Calculated properties

We ran PBEsol on Fe3RuAl8 (P42/mnm) and found that its total magnetic moment per atom is 0.00 μB per atom. We ran HSE06 on intermetallic SrCaSn (Pnma) and found that its theoretical E_gap is 0.67 eV. When Sr2Nb2O5 (I4/mmm) is calculated with r²SCAN, the formation enthalpy is -2.87 eV/atom. We ran r²SCAN on Ti₃Si (titanium silicide) (I4̄) and found that its formation enthalpy is -0.51 eV/atom. We ran r2SCANh on Bi₂UO₆ (bismuth uranium oxide) (P3̄m1) and found that its V/N is 13.8 Å³ per atom. We ran r²SCAN on Al₂MoO₆ (aluminum molybdenum oxide) (P2₁/c) and found that its V/N is 10.9 Å³ per atom. When the (110) surface of Mn3Ni24Ge4Sb (Pm-3m) is calculated with r²SCAN, the surface formation energy is 2.05 J m⁻². We ran r2SCAN+U on CsMgSc7Cr8F48 (R3m) (remark: the magnetic order is undecided) and found that its total magnetic moment per atom is 0.00 μB per atom. We ran HSE06 on Li₄NbO₅ (lithium niobium oxide) (P1̄) and found that its theoretical Eg (direct) is 2.52 eV, its ρ_calc is 3.56 g/cm^3 and its ΔE vs. competing phases is 121 meV atom⁻¹. When Ni3In2Bi5 (C2/m) is calculated with r2SCAN+rVV10, the formation enthalpy is -0.07 eV/atom. When Ti4FeCo (F-43m) is calculated with r²SCAN, the ρ_calc is 5.67 g/cm^3, the ΔE vs. competing phases is 53 meV atom⁻¹, the cohesive energy Ec is 4.85 eV/atom and the density of states at the Fermi level is 0.84 per eV per atom. We ran r²SCAN on Cm₆NiSb₂ (P6̄2m) and found that its formation enthalpy is -0.66 eV/atom. When CoNb4SiTe2Se2 (Ibam) is calculated with r2SCAN+rVV10, the formation enthalpy is -0.68 eV/atom. When MnIrB (Amm2) is calculated with r²SCAN, the total magnetic moment per atom is 0.14 μB per atom. When the (111) facet of Mn₂P (manganese phosphide) (Fm3̄m) is calculated with r²SCAN, the surface formation energy is 1.37 J m⁻². When cubic perovskite SrCoO3 (Pm-3m) (double counting: following, bands: r2scan, kelvin: 600) is calculated with r2SCAN+DMFT at 600 K, paramagnetic, the DMFT gap in the paramagnetic phase is 0.0 eV, the long-time μ_loc (DMFT) is 0.90 μ_B and the DMFT instantaneous local magnetic moment is 1.55 μ_B. We ran r²SCAN on the (010) surface of CuBSeS (Cc) and found that its surface formation energy is 0.27 J m⁻². When Ca2RhO5 (Pnma) is calculated with r²SCAN, the highest magnetic moment on any atom is 1.14 μ_B, the Js is 0.00 T and the energy gain of the FM state over the most stable alternative spin configuration is -17.3 meV per magnetic atom. When Fe₃Sr₂PoO₆ (I4̄2m) is calculated with HSE06, the theoretical Eg (direct) is 2.21 eV and the theoretical Eg^SOC is 1.43 eV. We ran r²SCAN on Ba₂C₃ (barium carbide) (C2/m) and found that its ρ_calc is 4.39 g/cm^3 and its cohesive energy Ec is 5.52 eV/atom. We ran r²SCAN on Ba₂CuInS₄ (barium copper indium sulfide) (Pna2₁) and found that its V/N is 25.8 Å³ per atom. When NiAs-type CoSb (P63/mmc) is calculated with r²SCAN, the ρ_calc is 8.96 g/cm^3 and the density of states at the Fermi level is 0.489 per eV per atom. Measurements on CoSb (P63/mmc) find a density of 8.72 g/cm³ (hexagonal). When TaScO₃S (P1̄) is calculated with r2SCAN+rVV10, the ρ_calc is 6.27 g/cm^3, the ΔE vs. competing phases is 87 meV atom⁻¹ and the cohesive energy Ec is 6.98 eV/atom. When LiPN₂ (Pca2₁) is calculated with r²SCAN, the total magnetic moment per atom is 0.00 μB per atom.